Simulation summary

| formula | symmetry | system | functional | result |
|---|---|---|---|---|
| Ti4CoNi3Si4 | Pm | -1% equibiaxial strain in (001) | LDA | volume 12.2 Å³ per atom |
| Zn5SSe3Te | Imm2 | -1.5% equibiaxial strain in (001) | PBEsol | volume 22.5 Å³ per atom |
| zinc-blende CdSe | F-43m | +3% uniaxial strain along [001] | vdW-DF-C09 | lowest optical phonon at the zone centre (negative if imaginary) 176.8 cm⁻¹ |
| Fe5CoSe6 | P-3m1 | -0.75% uniaxial strain along [11-20] | PET-OMat-S (machine-learned potential) | energy relative to the unstrained cell 0.153 meV/atom; uniaxial stress, positive in tension -0.375 GPa |
| AuBiSeTe | P3m1 | under 2 GPa pressure | WC | calculated band gap 0.00 eV |
| GeSi5N8 | Pm | -1% equibiaxial strain in (001) | PBEsol | lattice constant a 7.601 Å; lattice constant b 2.909 Å; lattice constant c 7.727 Å; density 3.625 g/cm³; mean distance to the nearest neighbour 1.736 Å; shortest distance from Ge to its first shell of neighbours 1.795 Å |
| B20 CoSi | - | -0.5% equibiaxial strain in (001) | GFN1-xTB (tight binding) | volume 11.4 Å³ per atom |
| Na6PbWO8 | P2 | - | PBEsol | electron effective mass 0.63 electron masses |